Computed values

We ran transition-state theory on optB88-vdW//r²SCAN+rVV10 (no better than guessing on published processes) on the initial uptake of HfCl4 after the inhibitor ethanol (100 Pa; a layer with a one-molecule gap in each cell wherever it stays) on Cu(111) (clean) vs. a-Ta2O5 (4.7 OH nm⁻²) (precursor pressure of 10 Pa) (remark: r2SCAN+rVV10 missed its lab check on sticking probabilities; first steps on ideal surfaces, not a film's selectivity; one patch of a glass that a learned potential made; the limits are for a further step that takes 1 s or no time; the slab has a lower form; this approach missed its lab check on selectivity; uptake on Ta2O5 may be too low) and found that its lower limit of log10 of the uptake rate on Cu(111) over that on Ta2O5 (150 °C) is -8.1, its lower limit of log10 of the uptake rate on Cu(111) over that on Ta2O5 (250 °C) is -9.6, its lower limit of log10 of the uptake rate on Cu(111) over that on Ta2O5 (350 °C) is -10.6, its upper limit of log10 of the uptake rate on Cu(111) over that on Ta2O5 (150 °C) is 0.0, its upper limit of log10 of the uptake rate on Cu(111) over that on Ta2O5 (250 °C) is 0.0 and its upper limit of log10 of the uptake rate on Cu(111) over that on Ta2O5 (350 °C) is 0.0.